MgRbBO3 (P213)
functional: HSE06 hybrid DFT
computed least direct gap: 6.29 eV
density: 3.33 g/cm³
energy above competing phases: 0 meV/atom

RbPN2 (Cmce)
functional: r2SCAN meta-GGA
computed least direct gap: 3.79 eV

PbGeO3 (lead metagermanate) (R-3)
functional: HSE06 hybrid DFT
computed least direct gap: 4.33 eV

Cu4GeS4 (P21/c)
functional: HSE06 hybrid DFT
computed least direct gap: 1.53 eV

B2O3 (boron oxide) (Imm2)
functional: r2SCAN meta-GGA
computed least direct gap: 7.40 eV

orthorhombic cesium strontium chloride (Pnma)
functional: r2SCAN+rVV10
computed least direct gap: 6.08 eV

La4BiO9S3H (Pm)
functional: r2SCAN meta-GGA
computed least direct gap: 1.59 eV

BiSbCl4 (P21)
functional: HSE06 hybrid DFT
computed least direct gap: 2.25 eV

PtBaS2 (P4/mbm)
functional: HSE06 hybrid DFT
computed least direct gap: 2.53 eV

TaCuSrS4 (I222)
functional: r2SCAN meta-GGA
computed least direct gap: 1.98 eV

chalcopyrite silver aluminum sulfide
functional: HSE06 hybrid DFT
computed least direct gap: 3.16 eV
experiment: band gap 3.13 eV (chalcopyrite)

HfSeS (P-3m1)
functional: HSE06 hybrid DFT
computed least direct gap: 1.84 eV

KCl2F (R3m)
functional: r2SCAN+rVV10
computed least direct gap: 3.12 eV

ScOF (Pmmn)
functional: HSE06 hybrid DFT
computed least direct gap: 6.54 eV

Ba2Tl2Si2O7 (R-3m)
functional: HSE06 hybrid DFT
computed least direct gap: 3.59 eV

Cd3IBr5 (P31m)
functional: HSE06+D3
computed least direct gap: 4.01 eV
density: 5.46 g/cm³
energy above competing phases: 4 meV/atom

AlHg2SBr2 (P-1)
functional: HSE06 hybrid DFT
computed least direct gap: 2.36 eV

VNbO5 (Pna21)
functional: HSE06 hybrid DFT
computed least direct gap: 3.48 eV
density: 3.26 g/cm³

MnPb4Se5 (R-3m)
functional: HSE06 hybrid DFT
computed least direct gap: 0.59 eV

Pb2GeS4 (P21/c)
functional: HSE06 hybrid DFT
computed least direct gap: 2.81 eV
computed band gap with spin-orbit coupling: 2.36 eV
experiment: band gap 2.29 eV (α, monoclinic)

AlAuSiSe4 (I-4)
functional: r2SCAN meta-GGA
computed least direct gap: 2.09 eV

V2TmK3O8 (P-3m1)
functional: HSE06 hybrid DFT
remark: 4f levels left out
computed least direct gap: 5.10 eV

Hf2LiCsS5 (C2/m)
functional: HSE06 hybrid DFT
computed least direct gap: 2.64 eV

ordered PbZr0.5Ti0.5O3 (R3)
functional: HSE06 hybrid DFT
computed least direct gap: 4.31 eV
density: 5.66 g/cm³
energy above competing phases: 28 meV/atom